{"formula": "ordered Mg0.75Zn0.25O", "sg": "Pm-3m, cubic", "case": "hydrogen interstitial (H_i)", "xc": "the study of a defect (r²SCAN, against HSE06's band edges, with one trapped carrier's self-interaction removed)", "defect's formation energy in mid-gap, under the growth that favours it [eV]": 2.16}
{"formula": "ZnBeS2", "sg": "Pmc21", "case": "P on S's site", "xc": "the study of a defect (r²SCAN+rVV10, against HSE06's band edges, with one trapped carrier's self-interaction removed)", "defect's formation energy in mid-gap, under the growth that favours it [eV]": 0.54}
{"formula": "As4GeSiZn2", "sg": "I-4, tetragonal", "case": "hydrogen interstitial (H_i)", "xc": "the study of a defect (r²SCAN+rVV10, against HSE06's band edges)", "defect's formation energy in mid-gap, under the growth that favours it [eV]": 1.92}
{"formula": "Ge2Hf5O20Si3", "sg": "I-4, tetragonal", "case": "nickel interstitial (Ni_i)", "xc": "the study of a defect (r²SCAN, against HSE06's band edges)", "defect's formation energy in mid-gap, under the growth that favours it [eV]": 3.08, "mid-gap cost of interstitial Ni from its element [eV]": 3.01}